With r2SCAN+rVV10, we obtain for Rb3NaU2S6 [No. 12] a formation energy per atom of -1.7 eV per atom.
Calculations on RuTa3Se8 [No. 44] with r2SCAN+rVV10 yield a formation energy per atom of -0.8 eV per atom.
Calculations on Ca5CuO6 [No. 12] with r2SCAN+U yield a formation energy per atom of -2.8 eV per atom.
With r2SCAN+U, we obtain for CrTaO4 [No. 60] a formation energy per atom of -2.8 eV per atom.
Calculations on ZrBr4 [P2/c] with r2SCAN+rVV10 yield a formation energy per atom of -1.6 eV per atom. As measured, ZrBr4 (Pa-3) has a formation enthalpy of -760.7 kJ/mol (single crystal, 298.15 K, solution calorimetry).
With r2SCAN+rVV10, we obtain for Ag6PaCl12 [No. 148] a formation energy per atom of -1.1 eV per atom.
Calculations on Ti4NbZn [C2/m] with r²SCAN yield a formation energy per atom of 0.0 eV per atom.
With r²SCAN, we obtain for BaNiGa3 [No. 107] a formation energy per atom of -0.4 eV per atom.